First-principles data

Pd6AuBi (P4/mmm); r2SCAN meta-GGA; 4d orbital population per Pd atom (occupied states): 9.4; occupied Pd 4d band centre relative to EF: -2.35 eV; 5d orbital population per Au atom (occupied states): 9.7; occupied Au 5d band centre relative to EF: -4.01 eV; 6s orbital population per Bi atom (occupied states): 1.7; occupied Bi 6s band centre relative to EF: -11.19 eV
DyZn3 (Pnma); r2SCAN meta-GGA; 5d orbital population per Dy atom (occupied states): 2.9; occupied Dy 5d band centre relative to EF: -2.03 eV; 3d orbital population per Zn atom (occupied states): 9.9; occupied Zn 3d band centre relative to EF: -7.32 eV
orthorhombic Ag2 Ba1 Cr1 Se4 (I222); r2SCAN+rVV10; 4d orbital population per Ag atom (occupied states): 9.8; occupied Ag 4d band centre relative to EF: -4.45 eV; 5p orbital population per Ba atom (occupied states): 6.0; occupied Ba 5p band centre relative to EF: -13.44 eV; 3d orbital population per Cr atom (occupied states): 4.8; occupied Cr 3d band centre relative to EF: -3.01 eV
orthorhombic Ag1 Al3 La1 (Cmcm); r2SCAN meta-GGA; 5d orbital population per La atom (occupied states): 2.3; occupied La 5d band centre relative to EF: -2.00 eV; 4f orbital population per La atom (occupied states): 0.1; occupied La 4f band centre relative to EF: -1.61 eV; 4d orbital population per Ag atom (occupied states): 9.7; occupied Ag 4d band centre relative to EF: -5.80 eV
CaBiIn2O6 (R3); r2SCAN meta-GGA; 5p orbital population per In atom (occupied states): 0.7; occupied In 5p band centre relative to the VBM: -3.77 eV; 2p orbital population per O atom (occupied states): 5.0; occupied O 2p band centre relative to the VBM: -2.78 eV
tetragonal Ba1 F8 Pb1 Zn2 (I-4); r2SCAN meta-GGA; 3d orbital population per Zn atom (occupied states): 9.9; occupied Zn 3d band centre relative to the VBM: -3.27 eV; 2p orbital population per F atom (occupied states): 5.8; occupied F 2p band centre relative to the VBM: -2.47 eV
orthorhombic Cu3 Pd1 Zr4 (Pmm2); r2SCAN meta-GGA; 4d orbital population per Zr atom (occupied states): 3.1; occupied Zr 4d band centre relative to EF: -1.94 eV; 4d orbital population per Pd atom (occupied states): 9.1; occupied Pd 4d band centre relative to EF: -4.13 eV; 3d orbital population per Cu atom (occupied states): 9.6; occupied Cu 3d band centre relative to EF: -3.58 eV
orthorhombic Au2 Ga2 Sc5 (Cmce); r2SCAN meta-GGA; 3d orbital population per Sc atom (occupied states): 1.8; occupied Sc 3d band centre relative to EF: -1.70 eV; 5d orbital population per Au atom (occupied states): 9.6; occupied Au 5d band centre relative to EF: -5.11 eV; 4s orbital population per Ga atom (occupied states): 1.2; occupied Ga 4s band centre relative to EF: -6.44 eV
Ba3In4Al2 (C2/m); r2SCAN meta-GGA; 5p orbital population per Ba atom (occupied states): 6.0; occupied Ba 5p band centre relative to EF: -13.84 eV; 5s orbital population per In atom (occupied states): 1.2; occupied In 5s band centre relative to EF: -5.60 eV; 5p orbital population per In atom (occupied states): 2.6; occupied In 5p band centre relative to EF: -1.72 eV
Zr5Sn2Ge2 (Cmce); r2SCAN meta-GGA; 4s orbital population per Ge atom (occupied states): 1.3; occupied Ge 4s band centre relative to EF: -9.10 eV; 4p orbital population per Ge atom (occupied states): 3.0; occupied Ge 4p band centre relative to EF: -3.08 eV
C14H22N2NiO4S4 (P-1); r2SCAN+rVV10; 2p orbital population per C atom (occupied states): 2.7; occupied C 2p band centre relative to the VBM: -5.86 eV; 2p orbital population per O atom (occupied states): 4.6; occupied O 2p band centre relative to the VBM: -4.65 eV; 3p orbital population per S atom (occupied states): 4.3; occupied S 3p band centre relative to the VBM: -2.95 eV
tetragonal Ca1 Ru2 Sb2 (I4/mmm); r2SCAN meta-GGA; 4d orbital population per Ru atom (occupied states): 7.7; occupied Ru 4d band centre relative to EF: -2.24 eV; 5s orbital population per Sb atom (occupied states): 1.6; occupied Sb 5s band centre relative to EF: -10.38 eV; 5p orbital population per Sb atom (occupied states): 3.5; occupied Sb 5p band centre relative to EF: -4.08 eV
tetragonal Sn1 Ti1 Zr1 (P4/nmm); r2SCAN meta-GGA; 5p orbital population per Sn atom (occupied states): 3.2; occupied Sn 5p band centre relative to EF: -2.71 eV
tetragonal Fe1 Ge1 N1 U1 (P4/nmm); r2SCAN meta-GGA; 6d orbital population per U atom (occupied states): 2.1; occupied U 6d band centre relative to EF: -4.09 eV; 5f orbital population per U atom (occupied states): 2.8; occupied U 5f band centre relative to EF: -1.40 eV; 3d orbital population per Fe atom (occupied states): 6.7; occupied Fe 3d band centre relative to EF: -2.75 eV
U2N2Se (P-3m1); r2SCAN meta-GGA; 4p orbital population per Se atom (occupied states): 4.3; occupied Se 4p band centre relative to EF: -3.48 eV
monoclinic C1 Te3 Ti3 (P21/m); r2SCAN+rVV10; 3d orbital population per Ti atom (occupied states): 2.9; occupied Ti 3d band centre relative to EF: -2.38 eV; 2p orbital population per C atom (occupied states): 3.4; occupied C 2p band centre relative to EF: -3.58 eV; 5s orbital population per Te atom (occupied states): 1.8; occupied Te 5s band centre relative to EF: -11.42 eV
monoclinic Al2 Ca3 P4 (C2/c); r2SCAN meta-GGA; 3p orbital population per Al atom (occupied states): 1.9; 3p orbital population per P atom (occupied states): 4.5; occupied P 3p band centre relative to the VBM: -2.17 eV
tetragonal In1 La2 Ni3 Si4 (P-4m2); r2SCAN meta-GGA; 5s orbital population per In atom (occupied states): 0.9; occupied In 5s band centre relative to EF: -7.27 eV; 5p orbital population per In atom (occupied states): 2.2; occupied In 5p band centre relative to EF: -4.46 eV; 3p orbital population per Si atom (occupied states): 2.9; occupied Si 3p band centre relative to EF: -3.34 eV
hexagonal Al1 Ge1 N2 Sc4 (P-6m2); r2SCAN meta-GGA; 3d orbital population per Sc atom (occupied states): 1.7; occupied Sc 3d band centre relative to EF: -2.54 eV; 3p orbital population per Al atom (occupied states): 2.4; occupied Al 3p band centre relative to EF: -1.98 eV; 4s orbital population per Ge atom (occupied states): 1.5; occupied Ge 4s band centre relative to EF: -8.43 eV
tetragonal Ga2 Hf2 Nb1 (P4/mbm); r2SCAN meta-GGA; 5d orbital population per Hf atom (occupied states): 3.0; occupied Hf 5d band centre relative to EF: -1.71 eV; 4d orbital population per Nb atom (occupied states): 4.1; occupied Nb 4d band centre relative to EF: -1.33 eV; 4s orbital population per Ga atom (occupied states): 1.0; occupied Ga 4s band centre relative to EF: -6.75 eV
orthorhombic Co6 Sm3 Sn5 (Immm); r2SCAN meta-GGA; 5p orbital population per Sn atom (occupied states): 3.0; occupied Sn 5p band centre relative to EF: -3.01 eV
LaAu5In (P4/nmm); r2SCAN meta-GGA; 5d orbital population per La atom (occupied states): 2.2; occupied La 5d band centre relative to EF: -3.04 eV; 4f orbital population per La atom (occupied states): 0.2; occupied La 4f band centre relative to EF: -2.57 eV; 5d orbital population per Au atom (occupied states): 9.7; occupied Au 5d band centre relative to EF: -4.66 eV
tetragonal Ca2 Cu3 Pt1 Sn4 (P-4m2); r2SCAN meta-GGA; 5p orbital population per Sn atom (occupied states): 3.3; occupied Sn 5p band centre relative to EF: -3.03 eV
La(SO4)(OH) (P21/c); r2SCAN meta-GGA; 5d orbital population per La atom (occupied states): 1.1; occupied La 5d band centre relative to the VBM: -3.22 eV; 4f orbital population per La atom (occupied states): 0.2; occupied La 4f band centre relative to the VBM: -1.97 eV; 1s orbital population per H atom (occupied states): 0.3; occupied H 1s band centre relative to the VBM: -4.60 eV
orthorhombic Ga1 Ir4 Sc3 (Pmmm); r2SCAN meta-GGA; 4p orbital population per Ga atom (occupied states): 2.4; occupied Ga 4p band centre relative to EF: -4.40 eV
orthorhombic Ba1 F22 Sb2 Xe5 (Fmmm); r2SCAN meta-GGA; 5p orbital population per Xe atom (occupied states): 4.6; occupied Xe 5p band centre relative to the VBM: -2.27 eV; 2p orbital population per F atom (occupied states): 5.6; occupied F 2p band centre relative to the VBM: -2.64 eV
tetragonal Al1 Rb1 Si1 (P4/nmm); r2SCAN meta-GGA; 4p orbital population per Rb atom (occupied states): 6.0; occupied Rb 4p band centre relative to EF: -12.61 eV; 3p orbital population per Al atom (occupied states): 1.9; occupied Al 3p band centre relative to EF: -4.32 eV; 3p orbital population per Si atom (occupied states): 3.4; occupied Si 3p band centre relative to EF: -2.13 eV
rhombohedral Cu2 La1 Pt1 (R3m); r2SCAN meta-GGA; 3d orbital population per Cu atom (occupied states): 9.7; occupied Cu 3d band centre relative to EF: -2.90 eV
CsNaAgBr3 (P21/m); r2SCAN+rVV10; 5p orbital population per Cs atom (occupied states): 6.0; occupied Cs 5p band centre relative to the VBM: -6.89 eV; 4d orbital population per Ag atom (occupied states): 9.9; occupied Ag 4d band centre relative to the VBM: -2.25 eV; 4p orbital population per Br atom (occupied states): 5.7; occupied Br 4p band centre relative to the VBM: -1.30 eV
monoclinic Mn1 Ni1 Si1 (P21/m); r2SCAN meta-GGA; 3d orbital population per Mn atom (occupied states): 5.8; occupied Mn 3d band centre relative to EF: -2.90 eV; 3d orbital population per Ni atom (occupied states): 8.9; occupied Ni 3d band centre relative to EF: -2.74 eV; 3p orbital population per Si atom (occupied states): 3.3; occupied Si 3p band centre relative to EF: -4.40 eV
tetragonal Ga4 Rh3 Ru1 (P4/mmm); r2SCAN meta-GGA; 4p orbital population per Ga atom (occupied states): 2.0; occupied Ga 4p band centre relative to EF: -4.58 eV
Bi12GeO20 (I23); r2SCAN meta-GGA; 4p orbital population per Ge atom (occupied states): 1.0; occupied Ge 4p band centre relative to the VBM: -3.76 eV; 2p orbital population per O atom (occupied states): 5.0; occupied O 2p band centre relative to the VBM: -2.33 eV